First-principles data

HSE06 run on tetragonal TiGeO4 (I41md, tetragonal) finished: computed widest gap in the density of states around EF = 3.200 eV, computed electronic gap between occupied and empty levels = 3.200 eV
r²SCAN run on orthorhombic V6WGe (Amm2, orthorhombic), neutral vanadium vacancy defect (Va(V)) (site 1 of 4), 32-atom cell, from the pure elements finished: formation energy E_f = 2.75 eV
PBEsol run on ScAl2In3N6 (P31m) finished: polycrystalline longitudinal sound velocity = 6.695 km s⁻¹, speed of sound (shear waves, polycrystal) = 3.451 km s⁻¹, Debye temperature (elastic) = 483.4 K
PBEsol run on PdAuAg, (100) film, about 9 Å thick (on the ordered crystal's own axes), with Mg for the outermost Ag finished: work function φ = 4.57 eV
PBEsol run on covellite CuS, P substitutional on S (P(S)) (4-fold site), 5.56% P finished: average DOS within approximately ±0.4 eV of the Fermi level = 0.325 states/eV per atom
r²SCAN run on orthorhombic NiPd5Si3 (Amm2, orthorhombic) finished: average nearest-neighbor distance around Ni (CN = 4) = 2.575 Å
r²SCAN run on cubic Ba2AuCu (Fm-3m, cubic), (110) slab, 8.2 Å film finished: average nearest-neighbor distance = 3.340 Å, slab thickness d between the centres of the outermost atoms = 5.709 Å, min. internuclear distance = 3.245 Å
PBEsol run on rhombohedral CoPd3Se6 (R-3, rhombohedral) finished: mean atomic volume = 18.7 A^3/atom
PBEsol run on rhombohedral Sr6V4AsO15 (R3m, rhombohedral) finished: largest on-site spin moment = 0.330 μB
r²SCAN run on cubic NbCoSi (F-43m, cubic) finished: bulk modulus B0 = 207 GPa
r²SCAN run on tetragonal Ti3Sn (I4/mmm, tetragonal), Mg substitutional on Ti (Mg(Ti)) (site 1 of 2), 1 in 27 finished: substitution energy E_sub = 0.20 eV
r²SCAN run on La12Y3In (P4/mmm) finished: a = 5.176 Å, lattice constant c = 21.08 Å
rVV10 run on trigonal GeS (P3m1, trigonal) finished: a = 3.578 Å, lattice constant c = 4.314 Å, density = 3.636 g/cc, average nearest-neighbor distance = 2.468 Å, avg. interlayer spacing = 4.314 Å [lab value: GeS (amorphous): density 3.31 g/cm³]
HSE06 run on orthorhombic SrNiIn4 (Cmcm, orthorhombic), (110) slab, 12.9 Å film finished: average DOS within approximately ±0.2 eV of the Fermi level = 0.342 states/eV per atom
LDA run on tetragonal Cd2SSe (I41/amd, tetragonal), (110) slab, 5.9 Å film finished: work function φ = 5.27 eV
r²SCAN run on tetragonal Sr2Pt3AgAl4 (P-4m2, tetragonal), neutral Sr vacancy defect (v(Sr)), 30-atom cell finished: average DOS within approximately ±0.4 eV of the Fermi level = 0.469 states/eV per atom
HSE06 run on rhombohedral Ti2Pt2GeSi (R3m, rhombohedral), Hf substitutional on Ti (Hf(Ti)) (site 1 of 4), 25% Hf finished: a = 4.201 Å, lattice constant c = 41.22 Å, average distance from the dopant site to its 4 nearest neighbors = 2.633 Å, relative variation of the volume per atom = 2.803 %
PBEsol run on BaNiSi2 (P21/m) finished: a = 4.470 Å, b lattice parameter = 4.083 Å, lattice constant c = 8.883 Å, density = 5.337 g/cc, average nearest-neighbor distance = 2.576 Å, average nearest-neighbor distance around Si (CN = 3) = 2.431 Å
OFR2 run on tetragonal Mo6PtAl (P-4m2, tetragonal), neutral antisite Mo on the Pt sublattice (Mo(Pt)), 32-atom cell finished: average DOS within approximately ±0.4 eV of the Fermi level = 0.718 states/eV per atom
r²SCAN run on hexagonal LaTa6Sn6 (P6/mmm, hexagonal), neutral Sn vacancy defect (v(Sn)) (site 3 of 3), 26-atom cell finished: average DOS within approximately ±0.4 eV of the Fermi level = 0.424 states/eV per atom
PBEsol run on AlB2-type YSi2, Sn substitutional on Si (Sn(Si)), 1 in 16 (remark: doubtful) finished: substitution energy E_sub = 0.97 eV
r²SCAN run on rhombohedral Sc8ZrN6 (R-3, rhombohedral), O substitutional on N (O(N)), 5.56% O (remark: doubtful: the average over energy may be far from the value at the Fermi level itself, and can even change the other way) finished: average DOS within approximately ±0.4 eV of the Fermi level = 0.387 states/eV per atom
HSE06 run on W3MoS3Se5 (Pm), Sb substituting for Mo, 1 in 4 (remark: doubtful: it includes the strain energy of another functional's geometry) finished: substitution energy E_sub = 5.41 eV
sX-LDA run on trigonal PbCd2STe2 (P3m1, trigonal), (11-20) slab, 7.0 Å film finished: computed smallest direct gap = 1.990 eV
vdW-DF-cx run on rhombohedral Sr2RuGa (R3m, rhombohedral), neutral antisite Ga on the Ru sublattice (Ga(Ru)), 28-atom cell, from the pure elements (remark: doubtful: it includes the strain energy of another functional's geometry) finished: formation energy E_f = -0.86 eV
rev-vdW-DF2 run on anti-CdI2-type CTa2 finished: average DOS within approximately ±0.2 eV of the Fermi level = 0.238 states/eV per atom, Fermi-surface average of vF = 4.612 10⁵ m/s
HSE06 run on SrAl2Te4 (P4/nbm), (101) surface, 7.7 Å film finished: electron affinity (EA) = 3.33 eV
MACE-MPA-0 (machine-learned potential) run on hexagonal Mg2RhGa (P63/mmc, hexagonal), neutral Rh self-interstitial (Rh(i)), 32-atom cell, from the pure elements finished: formation energy E_f = -1.08 eV
MACE-MPA-0 (machine-learned potential) run on hexagonal Zr6CoIn2 (P-62m, hexagonal) finished: E_f = -0.28 eV/atom
r²SCAN run on monoclinic Ti2Se (C2/m, monoclinic), (001) slab, 9.1 Å film finished: average nearest-neighbor distance = 2.611 Å, slab thickness d between the centres of the outermost atoms = 6.616 Å, min. internuclear distance = 2.550 Å
r²SCAN run on HfPd2Au (P4/mmm), (110) surface, 4.8 Å film finished: work function φ = 4.44 eV
r²SCAN run on orthorhombic CsYbI3 (Pnma, orthorhombic) finished: mean atomic volume = 45.8 A^3/atom